According to r2SCAN+U, monoclinic Fe2Ti2O7 (space group Cm) has a maximum atomic magnetic moment μ_max of 3.70 Bohr magnetons, a μ_0M_s of 0.00 T and an energy gain of the FM state over the most stable alternative spin configuration of -222 meV per magnetic atom.
According to r2SCAN, monoclinic Ti11Mn8SnH8 (space group C2/m) has a maximum atomic magnetic moment μ_max of 3.08 Bohr magnetons, a μ_0M_s of 0.41 T and a magnitude of the spin polarization at the Fermi level of 33 %.